Computed values

Fe2Rh (Fd-3m) by DFT (PBEsol) -> net spin moment 1.42 μ_B/atom
MgCu₂WO₆ (magnesium copper tungsten oxide) (R3) by AM05 -> net spin moment 0.00 μ_B/atom
HfVP (hafnium vanadium phosphide) (P6̄2m) by MGGAC -> net spin moment 0.45 μ_B/atom
intermetallic Co₅Ni (P4/mmm) by r2SCAN-L -> net spin moment 1.53 μ_B/atom